Computed values

Calculations on diffusion of the pair of substitutional Ru and a vacancy on Cu sites along the (211) twin boundary in θ-CuAl2 with PBEsol (remark: not checked against measurements) yield a defect formation energy at the boundary minus that of the same defect in bulk CuAl2 of -0.63 eV.

Calculations on the aqueous reaction H15FSi10 (SMILES F[Si]12[SiH2][SiH]3[SiH2][SiH]([SiH2][SiH]([SiH2]3)[SiH2]1)[SiH2]2) + S(O)2(OH)(OOH) → H15FOSi10 (SMILES F[Si]12O[SiH2][SiH]3[SiH2][SiH]([SiH2][SiH]([SiH2]3)[SiH2]1)[SiH2]2) + H2SO4 (pure water as a continuum only, non-dissociated solutes at 1 mol/L) with ωB97M-V/C-PCM//B3LYP-D4 (remark: checked against only a few measurements) yield a free energy of reaction ΔGr (T = 25 °C) of -523.0 kJ mol⁻¹.

Calculations on the F_{O}-Hf_{Al} complex in alpha-aluminum oxide [R-3c, No. 167] (most stable geometry for each charge state) with HSE06 (remark: a charge isn't stable at this strain; not checked against measurements) yield a change in defect formation energy at -2% biaxial strain in the (001) plane for charge state 0 of 1059 meV.

Calculations on a C atom (in C5H5Mg; bonded to H and 2 C, and to Si of the surface; one of 2 alike) of reacted MgCp2 (split into C5H5Mg (on N and Si) and C5H5 (on Si)) on bare β-Si3N4(0001) (coverage 0.67 per nm²) with PBEsol ΔSCF on r²SCAN+rVV10 geometries (remark: not checked against measurements; the surface is metastable, as it has a lower form; other products may be lower) yield a shift in carbon 1s binding energy from that of carbon bonded to H, 2 C and Mg in gaseous bis(cyclopentadienyl)magnesium of 0.17 eV.

Calculations on the band of the Al-N stretch of NH3 bonded to Al (mixed with the motion of the slab's own bonds; wag of NH2 bonded to Al; 5 modes per cell) on AlN(0001) with NH2 and NH3 coadsorbed in a 3:1 ratio and occupying all top-layer Al sites (simulation cell of 1.0 nm²) with rev-vdW-DF2 (remark: the slab has an unscreened polarization field) yield a harmonic band position averaged over modes with intensities as weights of 573 cm⁻¹.

Calculations on CoCl2 + CH3CH2I → Co(C2H5)Cl2I (gas phase, oxidative addition) with PBE0-D3(BJ)//ωB97X-D3(BJ) (remark: the same calculation in ωB97M-V missed its lab check on transition metals' reaction enthalpies; spin-contaminated; a ground state's spin is unsure) yield a ΔHr(T = 298 K) of 70.9 kJ mol⁻¹.

Calculations on the product complex of the gas-phase protolysis InCp + CH3SH → In(CH3S) + CpH (calculated as a singlet) with PW6B95-D3(BJ)//ωB97X-D3(BJ) (remark: not checked against measurements) yield a H_rel (298 K, separated reactants as zero) of 22.3 kJ mol⁻¹.

With ωB97X-D3(BJ), we obtain for gaseous NbCl5(SMe2) (name: pentachloro(dimethyl sulfide)niobium) a shortest center-to-ligand Nb-Cl distance of 2.252 angstrom, a longest center-to-ligand Nb–Cl distance of 2.329 angstrom, a distance between the niobium and sulfur atoms of 2.705 angstrom, a smallest Cl–Nb–Cl bond angle of 89 degrees, a largest Cl–Nb–Cl bond angle of 164 degrees and a narrowest Cl–Nb–S angle of 82 degrees.

Calculations on the band of the Si-O stretch of O bonded to Mg and Si (the lower in wavenumber of 2 such; one mode per cell) at the reacting site before the step Mg-O-H* + HfCl4 → Mg-O-HfCl3* + HCl (earlier: MgCp2 binds at O-H and loses Cp as CpH, then H2O replaces the grafted group's Cp with OH, releasing CpH) on α-cristobalite SiO2(101) with 4.9 single silanols per nm² (1.6 nm² cell) with PBEsol (remark: other bonds also changed, which the equation doesn't show) yield an average length of the bonds undergoing the stretching vibration of 1.591 angstrom.

With r²SCAN+rVV10, we obtain for the band of the scissor of SiH2 bonded to two Si (mixed with the antisymmetric deformation of SiH3 bonded to Si; one mode per cell) at the reacting site after the step Si2H6(g) → Si2H5* + H* (at the two atoms of one dimer (bare Si and bare Si)) on clean Si0.5Ge0.5(001)-2×1 (2.5 nm² cell) (remark: the product may have lower forms) a wave number (harmonic) of 907 cm⁻¹ and a ν̃_harm with H replaced by ²H of 655 cm⁻¹.

Calculations on the Si_{As}-Va_{As} complex in gallium(III) arsenide (GaAs) (charge +2, Cs symmetry, local vibrational mode: the 2nd highest of 3) with r²SCAN yield a ²⁸Si→³⁰Si isotope shift of the harmonic frequency for the defect's Si atom of -10.9 cm⁻¹.

With r²SCAN+rVV10, we obtain for an O atom (in C3H7O; bonded to C, and to 3 Ta of the surface) of reacted iPrOH (split into C3H7O (on Ta) and H (on Ta)) on uncovered (110) face of tantalum (at a coverage of 0.81/nm²) (remark: other products may be lower) a bond distance R(O–C) of 1.49 angstrom, a d_min(O_ads–Ta_surf) of 2.16 angstrom, a longest O–Ta bond length to the surface of 2.23 angstrom and a vertical distance above the highest heavy atom of the adsorbate-free surface of 1.4 angstrom.

Calculations on HfO2:(Ba,Nb) in the polar Pca2₁ phase, on 6.25% and 12.5% of cation sites respectively (fully relaxed, single Hf26Nb4Ba2O64 SQS) with r²SCAN yield an average low-frequency dielectric constant at constant strain of 26.5, an ε11^S (static, a = long axis) of 23.2, a static dielectric constant along b at fixed strain of 29.5 and an εc at fixed strain (static, polar axis) of 26.8.

With PBE0-D3(BJ)//ωB97X-D3(BJ), we obtain for the pre-reaction complex of the gas-phase protolysis WBr5 + N2H4 → W(NH2NH)Br4 + HBr (spin doublet) (remark: not checked against measurements; strong spin-orbit coupling is left out) a H_rel (298 K, separated reactants as zero) of -124.1 kJ mol⁻¹.

Calculations on the reaction SiH3(g) + H* → SiH4(g) (abstraction by a radical) at a surface C atom on C(111):H diamond (surface supercell of 0.88 nm²) with HSE06-D3(BJ)//r²SCAN+rVV10 (remark: not checked against measurements) yield a binding energy before reaction (negative if bound) of -0.23 eV, a reaction energy ΔE, separated reactants → separated products of 0.47 eV, an energy of the adsorbed products relative to the separated reactants, before desorption of 0.27 eV and a ΔE_des of the gaseous product of 0.20 eV.

With r²SCAN on r²SCAN+rVV10 geometries, we obtain for an O atom (bonded to 2 H, and to Zr of the surface; donating an H bond to O) of intact adsorbed H2O on bare m-ZrO2(-111) surface (at a coverage of 0.75/nm²) (remark: at best metastable, as a reacted form is lower) a ground-state q_Bader(O) of -1.33 e, a QTAIM charge of O in the presence of the core hole, including the hole's charge of -0.82 e and an adsorbate Bader electron gain in the core-hole state (overstates charge transfer) of 0.24.

Calculations on I migration by the interstitial mechanism in NiAl [Pm-3m] (at rest I takes a site of Al and pushes that atom out) with RPBE on rescaled r²SCAN geometries (remark: not checked against measurements; the lowest interstitial has a host atom off its site, which may take a high barrier to reach; the small cell strains the interstitial, raising its energy; the small cell strains the saddle, raising its energy; reaching this path from the most stable site may cost more) yield a migration barrier for 3D diffusion without ZPE correction of 0.57 eV and an energy barrier to diffusion in 3D with zero-point vibrational energy from r2SCAN of 0.56 eV.

With harmonic transition-state theory on rev-vdW-DF2, we obtain for the reaction HfCpCl3* + Si* → HfCpCl2* + SiCl* on Si-terminated HfSi(210) (axes b < c < a) (remark: this method missed its lab check on barriers; no saddle, and the path may rise further) a lg(kf/s⁻¹) at 200 °C, site-normalised, unit coverages of 4.3, a lg(kf/s⁻¹) at 300 °C, site-normalised, unit coverages of 5.8, a lg(kf/s⁻¹) at 400 °C, site-normalised, unit coverages of 6.9 and a log10 kb (s⁻¹ per site, unit coverages) at 300 °C of 6.6.

Calculations on ZrSSe on GaSe with the S plane at the interface (S-Zr-Se upward), AbbA CaB stacking (sites labeled bottom to top, uppercase for anions and lowercase for cations, strained to the same lattice parameter) with rev-vdW-DF2 (remark: not checked against measurements) yield an electrostatic potential difference (vacuum above minus vacuum below) of -47.4 mV, a rigid-layer shear mode frequency of 11.6 cm⁻¹ and an out-of-plane rigid-layer mode frequency of 28.8 cm⁻¹.

Calculations on an O atom (bonded to 3 In; 3.28 Å from the defect) at an O vacancy holding one H (charge +1; as H on metal; the missing O was bonded to 1 In and 2 Ga; nearest metals Ga at 1.9 Å, In at 2.3 Å, Ga at 2.8 Å, In at 3.5 Å and In at 3.6 Å) in In-Ga-O in the amorphous phase (In:Ga at. ratio 1:1) with LAK on r²SCAN geometries (remark: such values missed their lab check; a learned potential made the glass) yield a nuclear quadrupole coupling constant C_Q of ¹⁷O of -3.39 MHz.

With RPBE//rev-vdW-DF2, we obtain for *Ti(CH3)Cl3 decomposition to *TiCl3 + *CH3 over the Al-terminated (110) facet of Al3Ti already covered by 10.7 C adatoms per nm² (A = 1.4 nm²) (remark: the layer has a lower arrangement that the search missed; the surface itself rearranges; counts from the reactant's rearranged layer; the top may be too high, as its layer is in a higher form than the reactant's; may include a further rebuilding of the surface; any barrier to entering the layer is left out) an apparent activation barrier, referenced to the gas-phase reactant of -1.85 eV.

Calculations on an O atom (bonded to 3 In and 1 Ga; to 1 In and 2 Ga without the defect; 1.79 Å from the defect) at an O vacancy (charge +2; the missing O was bonded to 2 In and 1 Ga; nearest metals Ga at 2.3 Å, In at 2.5 Å, In at 2.5 Å, Ga at 2.6 Å and In at 2.9 Å) in In-Ga-O in the amorphous phase (In:Ga at. ratio 3:1) with r²SCAN (remark: such values missed their lab check; a learned potential made the glass) yield a nuclear quadrupole coupling constant C_Q of ¹⁷O of 3.24 MHz and a ηQ of 0.84.

With transition-state theory on r²SCAN+rVV10, we obtain for the reaction Si-O + HCl → Si-Cl + H-O of one molecule with one Si-O bond in SiOₓ glass (x = 1.5, simulated as Si44O66) (cleavage of one 1.66 Å bond selected for a low-lying TS, attacked Si coordinated to 2 O and 2 Si, departing O to 2 Si, bond angle 145° at that O) (remark: not checked against measurements; the glass is a bond-switching model; rough, as the saddle's unstable mode wasn't resolved; no tunnelling or back reaction) a log10(A/s⁻¹) at 25 °C (ZPE term included in A) of 11.3, a log10 of the rate constant in s⁻¹ from the pre-reaction complex at 400 °C of 6.9, a common logarithm of the rate per bond in s⁻¹ at sorption equilibrium with 1 bar of gas at 400 °C of 2.9, a log10(A/s⁻¹) at 400 °C (ZPE term included in A) of 11.8, a log10 of the rate constant in s⁻¹ from the pre-reaction complex at 900 °C of 9.2 and a common logarithm of the rate per bond in s⁻¹ at sorption equilibrium with 1 bar of gas at 900 °C of 4.1.

Calculations on the first saddle point for aqueous H3PO4/H3O⁺ cleavage of the Si-N bond of Si(NH2)(OH)2-N(SiH3)2, a cluster model of SiN_x, with H3PO4 as the etchant (3 further explicit waters, etchant at 1 mol/L, its parts already together, associative path; at this point: Si-O forms) with B3LYP-D4/C-PCM yield a Si(central)–N(leaving) bond length of 1.708 angstrom, a magnitude of the imaginary frequency ν‡ of 66 cm⁻¹, an internuclear distance of the nascent Si–O bond of 2.343 angstrom and an angle between the incoming and leaving groups at the reaction center of 83 degrees.

Calculations on the formation of Rh(CH2CHCH)(CO)2* and H* from Rh(CH2CHCH2)(CO)2* on the Al/Rh-terminated RhAl(110) slab with C2H5 preadsorbed at a surface density of 4.0 nm⁻² (A = 1.01 nm²) with r²SCAN+rVV10//rev-vdW-DF2 (remark: the same calculation in rev-vdW-DF2 missed its lab check on clean surfaces' barriers; the barrier may be too high, as the path starts above the reactants' lowest state; the layer rearranges into a higher form than its reference, and a lower one may exist) yield an apparent activation barrier, referenced to the gas-phase reactant of -1.31 eV and a TS energy shift, covered minus clean surface, gas-referenced of 0.92 eV.

With LAK on r²SCAN geometries, we obtain for a Ga atom (bonded to 4 O; 3.63 Å from the defect) at an O vacancy holding one H (charge +1; as H on metal; the missing O was bonded to 1 Ga and 2 Zn; nearest metals Zn at 2.0 Å, Ga at 2.1 Å, Zn at 2.3 Å, Ga at 2.9 Å and Ga at 3.2 Å) in Ga-Zn-O in the amorphous phase (Ga:Zn at. ratio 1:1) (remark: such values missed their lab check; a learned potential made the glass) a quadrupole interaction constant C_Q of the ⁷¹Ga nucleus of 11.4 MHz.

With HSE06 ΔSCF, we obtain for a Ga atom (bonded to 4 O at 1.80 to 2.03 Å; 2.8 Å from the defect's centre; 3.5 Å into the amorphous InGaZnO4 from the interface) at an O vacancy with 2 N in place of 2 O beside it (charge +5; spin moment 1 μB; 1.4 Å into the amorphous InGaZnO4 from the interface) in a stack of a-SiO2/a-InGaZnO4 stack (remark: atoms' shifts narrowly missed their lab check; one small model of the interface; the mean of any spin-split line; includes a wider rearrangement of the stack; an unsure alignment; atoms move off their sites; the defect has rebonded away from its first site) a Ga 2p BE shift vs. the same atom without the defect of 1.50 eV.

With rev-vdW-DF2//r²SCAN+rVV10, we obtain for a neutral Sb atom on N's site in clean GaN(11-20) surface (surface supercell of 1.14 nm²) (remark: r2SCAN+rVV10 missed its lab check) an E_seg from atomic layer 5 to the outermost atomic layer (negative if favourable) of -5.89 eV and an energy of segregation from the 5th to the 4th atomic layer (negative when favoured) of -0.14 eV.

Calculations on the reaction Ni(CH2CHCH2)(Cp)* → Ni(Cp)* + CH2CHCH2* on Ni-terminated δ-Ni2Si(100) (axes b < a < c) precovered with 13.4 Si per nm² (A = 1.05 nm²) with harmonic transition-state theory on rev-vdW-DF2 (remark: this method missed its lab check on clean surfaces' barriers; the surface itself rearranges; may be too fast, as any rise to the separated fragments isn't counted) yield a 200 °C forward rate constant, log10(k/s⁻¹) of 12.2, a 300 °C forward rate constant, log10(k/s⁻¹) of 12.4, a 400 °C forward rate constant, log10(k/s⁻¹) of 12.6 and a log10 of the reactive sticking probability at 300 °C of 0.0.

With r²SCAN+rVV10, we obtain for polar orthorhombic (Pca21) Hf0.75Zr0.25O2 with Al on 6.25% of the cation sites and compensating vacancies on 1.56% of the O sites (stress-free, one quasi-random Hf23Zr7Al2O63 cell) a V/N_cation of 33.03 Å3 and an average anion off-centring along the polar direction, relative to the fluorite sites of 0.239 angstrom.

With HSE06, we obtain for a Si dangling bond (backed by three C) with added Br near the interface of SiO2 on the polar faces of 4H-SiC (0.8 Å into the 4H-SiC from interface 1, the Si face, (0001), of 4H-SiC against SiO2) (remark: one site in one model; the site was built around H, so may be tight; a lower structure may be missing; its depth differs with its charge; not checked against measurements) a binding energy Eb referenced to an isolated Br atom, positive for a bound state, with the defect charge unchanged at 0 of 1.75 eV, an energy gained on binding a free Br atom with the Fermi level at the top of the 4H-SiC valence band of 0.03 eV, a binding energy relative to an isolated Br atom with the Fermi level at midgap of 4H-SiC (positive = bound) of 1.60 eV and a binding energy with respect to free atomic bromine for a Fermi level at the 4H-SiC conduction-band edge (positive means favourable) of 1.67 eV.

With RPBE on rescaled rev-vdW-DF2 geometries, we obtain for subsurface interstitial O in stepped Rh(211) (least tightly bound of 7 adsorbed O per cell (9.9 per nm²), incorporated at its most favorable site up to 2.15 Å into the slab, with the others kept on the surface) (remark: the same calculation in rev-vdW-DF2 missed its lab check on pure metals; metastable, as a structure with another adatom moved lies lower) a ΔE relative to on-surface O of 1.37 eV.